DFT results

| crystal | space group | theory | lattice parameter a [Å] | cell length c [Å] | density [g/cm^3] | average distance from each atom to its closest neighbor [Å] | shortest N nearest-neighbour distance [Å] | distance from nitrogen to the furthest atom in its first coordination sphere [Å] |
|---|---|---|---|---|---|---|---|---|
| trigonal W2Mo2CrN5 | P3m1 | r2SCAN | 2.839 | 28.09 | 11.54 | 2.137 | 2.064 | 2.226 |